{"formula": "orthorhombic SrZnO₂", "sg": "Pnma", "case": "(100) facet, film thickness 14.5 Å", "xc": "r2SCAN meta-GGA", "remark": "doubtful: the cells may differ in a second way, such as a distortion that only some of them made, so their differences needn't come from the stated change", "surface energy γ [J m⁻²]": 1.3}
{"formula": "orthorhombic BaZnO₂", "sg": "Pna2₁", "case": "(100) facet, film thickness 9.5 Å", "xc": "DFT-LDA", "remark": "doubtful: it includes the strain energy of another functional's geometry", "surface energy γ [J m⁻²]": 0.6}